First-principles data

At the DFT (r2SCAN) level, tetragonal CaRuSb (P4/nmm) shows a colour CIELAB (L*) of 70, a colour CIELAB (a*) of -2, a colour CIELAB (b*) of -7 and a colour CIELAB (C*) of 8. At the DFT (r2SCAN) level, tetragonal Ni9Ge2S2 (I-4m2) shows a colour CIELAB (L*) of 84, a colour CIELAB (a*) of 0.00, a colour CIELAB (b*) of 9 and a colour CIELAB (C*) of 9. At the DFT (r2SCAN) level, NbCo4Ir (F-43m) shows a colour CIELAB (L*) of 80, a colour CIELAB (a*) of 0.00, a colour CIELAB (b*) of -1 and a colour CIELAB (C*) of 1. At the DFT (r2SCAN) level, orthorhombic BaPtIn4 (Pmma) shows a colour CIELAB (L*) of 83, a colour CIELAB (a*) of -1, a colour CIELAB (b*) of 0.00 and a colour CIELAB (C*) of 1.